Simulation summary

K4NbSb3O12 (space group R-3m), compare: mixture by PBE against the same mixture → energy in PBE above the mixture of its competing phases 24 meV per atom
eta-Ni₃W₃C, compare: mixture by PBE against the same mixture → energy in PBE above the mixture of its competing phases 65 meV per atom
Y₂CaK₂Se₅ (space group R3m), compare: mixture by PBE against the same mixture → energy in PBE above the mixture of its competing phases 39 meV per atom
CoH₃TeO₆ (space group P6₃), compare: mixture by PBE against the same mixture → energy in PBE above the mixture of its competing phases 20 meV per atom
Ba2YTaO6 (space group Fm-3m), compare: mixture by PBE against the same mixture → energy in PBE above the mixture of its competing phases -51 meV per atom
MgBa₂Li₂CsF₉ (space group P6₃/mmc), compare: mixture by PBE against the same mixture → energy in PBE above the mixture of its competing phases 27 meV per atom